First-principles data

At the r2SCAN+U level, MgMnTi2O6 (R3) (temperature: 300 K) shows a frequency at 50% cumulative lattice thermal conductivity for 100 nm grains of 103 cm^-1 and a frequency at 90% cumulative lattice thermal conductivity for 100 nm grains of 287 cm^-1.
According to r2SCAN meta-GGA, HfAuAl (F-43m) (temperature: 300 K) has a frequency at 50% cumulative lattice thermal conductivity for 100 nm grains of 75 cm^-1 and a frequency at 90% cumulative lattice thermal conductivity for 100 nm grains of 144 cm^-1.
At the r2SCAN+U level, LiFeGe2O6 (C2/c) (temperature: 600 K) shows a frequency at 50% cumulative lattice thermal conductivity for 100 nm grains of 77 cm^-1 and a frequency at 90% cumulative lattice thermal conductivity for 100 nm grains of 205 cm^-1.
At the r2SCAN meta-GGA level, AgPd2(PO4)2 (Fddd) (temperature: 600 K) shows a frequency at 50% cumulative lattice thermal conductivity for 100 nm grains of 60 cm^-1 and a frequency at 90% cumulative lattice thermal conductivity for 100 nm grains of 195 cm^-1.
According to r2SCAN meta-GGA, La2ScInO6 (P21/c) (temperature: 600 K) has a frequency at 50% cumulative lattice thermal conductivity for 100 nm grains of 58 cm^-1 and a frequency at 90% cumulative lattice thermal conductivity for 100 nm grains of 182 cm^-1.
At the r2SCAN+rVV10 level, AgGaGeSe4 (I-4) (temperature: 300 K) shows a frequency at 50% cumulative lattice thermal conductivity for 100 nm grains of 34 cm^-1 and a frequency at 90% cumulative lattice thermal conductivity for 100 nm grains of 76 cm^-1.
According to r2SCAN meta-GGA, calcium tantalum oxynitride (Pmc21) (temperature: 300 K) has a frequency at 50% cumulative lattice thermal conductivity for 100 nm grains of 82 cm^-1 and a frequency at 90% cumulative lattice thermal conductivity for 100 nm grains of 427 cm^-1.
According to r2SCAN+U, CoV3O8 (P1) (temperature: 300 K) has a frequency at 50% cumulative lattice thermal conductivity for 100 nm grains of 83 cm^-1 and a frequency at 90% cumulative lattice thermal conductivity for 100 nm grains of 276 cm^-1.